{"compound": "La₂YO₂", "space_group": "I4/mmm", "method": "MACE-MPA-0 (machine-learned potential)", "V/N [A^3/atom]": 28.5}
{"compound": "NbSe2", "space_group": "P63mc", "method": "vdW-DF2", "D(E) averaged from about 0.4 eV below to about 0.4 eV above E_F [states/eV per atom]": 0.799}